DFT results

We ran r2SCAN+rVV10 on tetragonal Zr5Te4(110)/TiO2(112) [I4_1/amd] (remark: this method failed a lab check: work of separation) and found that its ideal work of separation (W_sep) is 1.02 J/m^2. We ran r2SCAN+rVV10 with HSE06 band edges on cubic ZnSe(110) deposited on cubic Si(100), coincidence cell 2 and found that its valence band step from Si to ZnSe is -0.942 eV and its conduction band step from Si to ZnSe is 0.284 eV. When the interface of Si with ZnSe is measured, the valence band offset is 1.25 eV (in size) and the conduction band offset is 0.22 eV (in size, amorphous Si on cleaved ZnSe, photoemission).